DFT results

LAK on r2SCAN geometries gives an In atom (bonded to 6 O; 2.76 Å from the defect) at an O vacancy (charge 0; the missing O was bonded to 3 In and 1 Ga; nearest metals In at 1.5 Å, In at 2.1 Å, Ga at 2.5 Å, In at 2.8 Å and Ga at 3.5 Å) in am-InGaZnO4 (remark: such values missed their lab check, which had only other elements; a learned potential made the glass) a quadrupole coupling C_Q of ¹¹⁵In of 235 MHz. HSE06 on r2SCAN geometries gives an In atom (bonded to 6 O at 2.11 to 2.47 Å) in amorphous phase of In-Ga-Zn-O with 3:1:2 cation stoichiometry (no defects, quench #4) (remark: such values missed their lab check, which had only other elements; a learned potential made the glass) a quadrupole coupling C_Q of ¹¹⁵In of 183 MHz. HSE06 on r2SCAN geometries gives an In atom (bonded to 6 O; 3.81 Å from the defect) at interstitial H (charge -1; as a hydroxyl; nearest metals In at 2.6 Å, In at 2.6 Å, Zn at 2.7 Å, In at 2.7 Å and In at 2.9 Å) in In-Zn-O in the amorphous phase (In:Zn at. ratio 1:1) (remark: such values missed their lab check, which had only other elements; a learned potential made the glass; it may ionize in a larger cell; metals trap two of the electrons, and in HSE06 such forms are almost never as stable as charge +1) a quadrupole coupling C_Q of ¹¹⁵In of 138 MHz. HSE06 on r2SCAN geometries gives an In atom (bonded to 6 O; 3.35 Å from the defect) at interstitial H (charge -1; as H on metal; nearest metals In at 1.8 Å, In at 1.9 Å, Ga at 3.1 Å, Ga at 3.3 Å and In at 3.3 Å) in amorphous phase of In-Ga-Zn-O with 10:1:1 cation stoichiometry (remark: such values missed their lab check, which had only other elements; a learned potential made the glass; usually not the lowest form at this charge; includes a lasting rearrangement of the glass; the sign means little, as η is near 1) a quadrupole coupling C_Q of ¹¹⁵In of -149 MHz. HSE06 on r2SCAN geometries predicts that an In atom (bonded to 5 O; 2.59 Å from the defect) at an O vacancy (charge 0; the missing O was bonded to 3 In and 1 Zn; nearest metals Zn at 1.7 Å, In at 1.8 Å, In at 2.2 Å, In at 2.6 Å and Zn at 3.5 Å) in amorphous phase of In-Ga-Zn-O with 2:1:1 cation stoichiometry (remark: such values missed their lab check, which had only other elements; a learned potential made the glass) has a quadrupole coupling C_Q of ¹¹⁵In of 414 MHz. HSE06 on r2SCAN geometries gives an In atom (bonded to 6 O; 2.96 Å from the defect) at interstitial H (charge -1; as H on metal; nearest metals In at 1.7 Å, Ga at 2.3 Å, In at 3.0 Å, Ga at 3.2 Å and Ga at 3.2 Å) in In-Ga-O in the amorphous phase (In:Ga at. ratio 3:1) (remark: such values missed their lab check, which had only other elements; a learned potential made the glass; the structure isn't a minimum in HSE06; usually not the lowest form at this charge; includes a lasting rearrangement of the glass) a quadrupole coupling C_Q of ¹¹⁵In of 353 MHz. DFT (r2SCAN) gives an In atom (bonded to 5 O; 3.20 Å from the defect) at an O vacancy holding two H (charge +2; as one H on metal and a hydroxyl; the missing O was bonded to 3 In and 1 Ga; nearest metals Ga at 1.7 Å, In at 2.3 Å, In at 2.6 Å, In at 2.9 Å and In at 3.3 Å) in amorphous In-Ga-Zn oxide (In:Ga:Zn = 3:1:1) (remark: such values missed their lab check, which had only other elements; a learned potential made the glass) a quadrupole coupling C_Q of ¹¹⁵In of 240 MHz and a field-gradient asymmetry η of 0.40. LAK on r2SCAN geometries predicts that an In atom (with a share of the trapped electrons; neighbours O at 2.10, 2.21 and 2.23 Å; nearest metal Zn at 2.60 Å; 4.26 Å from the defect) at interstitial H (charge -1; as a hydroxyl; nearest metals Zn at 2.3 Å, Zn at 2.3 Å, Zn at 2.6 Å, Zn at 2.7 Å and Zn at 2.9 Å) in In-Zn-O in the amorphous phase (In:Zn at. ratio 1:5) (remark: such values missed their lab check, which had only other elements; a learned potential made the glass; it may ionize in a larger cell; metals trap two of the electrons, and in HSE06 such forms are almost never as stable as charge +1) has a quadrupole coupling C_Q of ¹¹⁵In of -296 MHz and a field-gradient asymmetry η of 0.33. LAK on r2SCAN geometries gives an In atom (bonded to 6 O; 3.82 Å from the defect) at interstitial H (charge +1; as a hydroxyl; nearest metals In at 2.5 Å, In at 2.6 Å, In at 2.9 Å, In at 3.1 Å and In at 3.3 Å) in am-In2O3 (remark: such values missed their lab check, which had only other elements; a learned potential made the glass; the structure isn't a minimum in HSE06) a quadrupole coupling C_Q of ¹¹⁵In of -183 MHz. HSE06 on r2SCAN geometries gives an In atom (bonded to 5 O; to 6 O without the defect; 2.35 Å from the defect) at an O vacancy holding two H (charge +2; as one H on metal and a hydroxyl; the missing O was bonded to 3 In and 1 Ga; nearest metals Ga at 1.8 Å, In at 2.3 Å, In at 2.3 Å, In at 2.3 Å and In at 3.5 Å) in amorphous phase of In-Ga-Zn-O with 5:1:3 cation stoichiometry (remark: such values missed their lab check, which had only other elements; a learned potential made the glass) a quadrupole coupling C_Q of ¹¹⁵In of 159 MHz. LAK on r2SCAN geometries gives an In atom (bonded to 6 O; to 5 O without the defect; 3.49 Å from the defect) at interstitial H (charge -1; as a hydroxyl; nearest metals Zn at 2.3 Å, In at 2.5 Å, In at 2.6 Å, In at 2.6 Å and In at 2.8 Å) in amorphous phase of In-Ga-Zn-O with 4:1:1 cation stoichiometry (remark: such values missed their lab check, which had only other elements; a learned potential made the glass; it may ionize in a larger cell; metals trap two of the electrons, and in HSE06 such forms are almost never as stable as charge +1) a quadrupole coupling C_Q of ¹¹⁵In of 270 MHz. HSE06 on r2SCAN geometries predicts that an In atom (bonded to 5 O; 3.31 Å from the defect) at interstitial H (charge -1; as a hydroxyl; nearest metals In at 2.7 Å, In at 2.7 Å, Ga at 2.9 Å, In at 3.0 Å and In at 3.0 Å) in In-Ga-O in the amorphous phase (In:Ga at. ratio 1:1) (remark: such values missed their lab check, which had only other elements; a learned potential made the glass; metals trap two of the electrons, and in HSE06 such forms are almost never as stable as charge +1) has a quadrupole coupling C_Q of ¹¹⁵In of 186 MHz.